Calculated properties

Formula & Case & Theory & Remark & Stable charge state with the Fermi level at the VBM of orthorhombic HfO$_2$ [e] & Favoured charge state with the Fermi level at the conduction band edge of orthorhombic HfO$_2$ [e] \\
\hline
complex of one oxygen vacancy and 2 hydrogen atoms near the interface of orthorhombic-phase HfO$_2$(100) on amorphous SiO$_2$ & 0.3 Å into the orthorhombic HfO2 from interface 1 & r2SCAN meta-GGA & one site in one model; shallow levels aren't counted; the passivant doesn't stay bonded at the defect; includes a wider rearrangement of the stack; its depth differs with its charge & 4 & 0.00 \\